Task: estimate the DFT-r2SCAN result for an O atom (bonded to 1 In, 1 Ga and 1 Zn; to 1 In, 1 Ga and 2 Zn without the defect; 3.61 Å from the defect) at an O vacancy holding two H (charge 0; as one H on metal and a hydroxyl; the missing O was bonded to 3 In; nearest metals In at 2.0 Å, In at 2.1 Å, In at 2.3 Å, Zn at 3.0 Å and Zn at 3.2 Å) in amorphous InGaZnO4 (a-InGaZnO4) (remark: such values missed their lab check; a learned potential made the glass; it may ionize in a larger cell; includes a lasting rearrangement of the glass).
Answer: quadrupole coupling C_Q of ¹⁷O 5.77 MHz and field-gradient asymmetry η 0.40